First-principles data

Within r2SCAN meta-GGA, monoclinic CuSr$_{2}$Si (P2$_{1}$/m, no. 11) (remark: the magnetic order is undecided) is found to have a total magnetic moment per atom of 0.10 μ_B/atom.

cubic Ni$_{2}$MnMg$_{3}$ (Fd$\bar{3}$m, no. 227) was studied in r2SCAN meta-GGA (remark: the magnetic order is undecided), where its total magnetic moment per atom equals 0.65 μ_B/atom.